Simulation summary

Crystal  Symmetry  System  Theory  Result
MgSnN2  I-42d, no. 122  -  MS1  hole effective mass mh* harmonically averaged over directions 0.399 m_0
ZrTa2Nb3  P4/mmm  (110) surface, 9.3 Å film  TM  electron work function 4.55 eV
BeZnSn2As4  I-42m  (100) surface, 5.8 Å film  DFT-PBEsol  electron work function 4.56 eV
Ca2GeS4  Fddd  (001) surface, 11.3 Å film  DFT-HSE06  specific surface energy 0.39 J m⁻²
La2AgIn3  P3m1, no. 156  neutral antisite indium on the silver sublattice (In_Ag), 36-atom supercell  BEEF-vdW  near-Fermi-level density of states (DOS, window half-width ≈ 0.4 eV) 0.551 states/eV per atom
Zr2Ti3Ge4(0 1 0) slab  P21/c, no. 14  film thickness 10.3 Å  DFT (LDA)  electron work function 3.52 eV
MgZnBi  -  neutral vacancy on the zinc sublattice (V_Zn) in a sheet, 24 atoms per supercell, pure elements as reference  DFT-PBEsol  defect formation enthalpy ΔHf -0.22 eV
MgPd2Sb  Fm-3m  (110) surface, 11.4 Å film  HSE03+SOC  near-Fermi-level density of states (DOS, window half-width ≈ 0.2 eV) 0.324 states/eV per atom
Pt3Au2(10-11) slab  R-3m, no. 166  film thickness 9.7 Å  TASK  electron work function 5.15 eV
ScPt2Ge  Cmcm, no. 63  -  PET-OMAD-S (machine-learned potential)  Debye characteristic temperature from elastic data 300.0 K
ordered In0.6Al0.4N  Imm2, no. 44  neutral vacancy on the aluminum sublattice (V_Al), 30-atom supercell  DFT-PBEsol  cell spin magnetic moment 3 μB; highest spin moment of any atom 0.583 μB
LiIrF6  R-3, no. 148  neutral vacancy on the iridium sublattice (V_Ir), 32-atom supercell  DFT-PBEsol  near-Fermi-level density of states (DOS, window half-width ≈ 0.4 eV) 0.893 states/eV per atom; spin polarization P close to the Fermi level -4.56 %; cell spin magnetic moment 6.201 μB; highest spin moment of any atom 1.071 μB
rutile-type IrO2  -  carbon substituting for oxygen (C_O), 3.12% C doping  DFT-r2SCAN  a-axis length 4.497 Å; unit cell dimension c 3.162 Å; mean distance between the dopant and its 3 nearest neighbours 1.917 Å; relative change in volume per atom 0.409 %
Ta4AlC3  P63/mmc  Cd substituting for Al, 25% Cd  HISS  near-Fermi-level density of states (DOS, window half-width ≈ 0.4 eV) 0.232 states/eV per atom
ScPt6Al  P4/mmm, no. 123  neutral antisite platinum on the aluminum sublattice (Pt_Al), 32 atoms per supercell, pure elements as reference  MACE-MPA-0 (machine-learned potential)  defect formation enthalpy ΔHf 3.02 eV
Fe2Pt3Ni3  I4122  neutral Fe vacancy, 32-atom cell  DFT-PBEsol  average displacement of first-nearest-neighbor atoms away from the defect site -0.010 Å; displacement d_max of the most displaced host atom 0.062 Å